Simulation summary

At the r2SCAN+rVV10 level, hexagonal BaNiO3(11-20)/orthorhombic Cs2P3(001) shows an ideal work of separation (W$_{sep}$) of 0.514 J m⁻², a shortest interfacial contact distance of 2.85 Å and an interface dipole of 2.86 eV. At the r2SCAN+rVV10 level, P-3m1 ZrS2(0001) on P63mc ZnS(10-10) [4H polytype] shows an ideal work of separation (W$_{sep}$) of 0.311 J m⁻², a shortest interfacial contact distance of 2.56 Å and an interface dipole of -0.519 eV. At the r2SCAN+rVV10 level, a TlBr(110)/ZrMo$_{2}$O$_{8}$(001) stack shows an ideal work of separation (W$_{sep}$) of 0.449 J m⁻², a shortest interfacial contact distance of 2.75 Å and an interface dipole of -0.402 eV. According to r2SCAN+rVV10, F-43m ZnSe(110) on R-3m B(11-20) has an ideal work of separation (W$_{sep}$) of 1.13 J m⁻², a shortest interfacial contact distance of 1.98 Å and an interface dipole of 0.883 eV. At the r2SCAN+rVV10 level, a TaNi$_{2}$(001)/Sc$_{2}$Si$_{2}$O$_{7}$(010) stack (remark: this method failed a lab check: work of separation) shows an ideal work of separation (W$_{sep}$) of 1.54 J m⁻². According to r2SCAN+rVV10, a Pt(111)/YB$_{4}$(001) stack, coincidence cell 3 has an ideal work of separation (W$_{sep}$) of 4.58 J m⁻², a shortest interfacial contact distance of 2.08 Å and a ΔΦ (Pt relative to YB$_{4}$) of 2.57 eV. According to r2SCAN+rVV10, a CsF(100)/InN(11$\bar{2}$0) stack has an ideal work of separation (W$_{sep}$) of 0.868 J m⁻², a shortest interfacial contact distance of 2.31 Å and an interface dipole of -3.20 eV. At the r2SCAN+rVV10 level, Fm-3m Ag(111) on Pm-3m LaPd3(111) shows an ideal work of separation (W$_{sep}$) of 2.44 J m⁻², a shortest interfacial contact distance of 2.83 Å and a ΔΦ (Ag relative to LaPd$_{3}$) of 0.740 eV.